[HSE03+SOC] AuAlSe2 in R-3m: calculated smallest direct gap = 2.213 eV
[HSE12s+SOC] ordered Hf0.5Zr0.5B2 in Pmmm, 1 + 1 superlattice: calculated E_gap = 0.00 eV
[r2SCAN] ordered Mg0.2Zn0.8S in I-4: average volume per atom = 20.2 Å³ per atom
[HSE06] Ca4 Cd1 Sr1 Te6 in C2/m: crystallographic density D_x = 4.773 g/cm^3, avg. NN distance r_NN = 3.130 Å, cell parameter a = 7.798 Å, length of lattice vector b = 13.62 Å, unit-cell parameter c = 7.796 Å, lattice angle β of the conventional cell = 108.9 degrees